Calculated properties

Q: What does r²SCAN with HSE06 band edges give for YB2 on 4H-SiC(000-1) (remark: this method failed its lab check)?
A: The n-type SBH is 2.23 eV and the p-type SBH is 0.91 eV.

Q: What does HSE give for chalcopyrite AgAlTe₂(110) on cubic InAs(110) (remark: not checked against measurements)?
A: The Ev(AgAlTe₂) - Ev(InAs) is -0.16 eV and the Ec(AgAlTe₂) - Ec(InAs) is 1.52 eV.